PET-OMAD-S (machine-learned potential) run on TaNb [Cmmm], on the lattice of TaW (remark: without LO-TO splitting) finished: ω_max(Γ) = 199 1/cm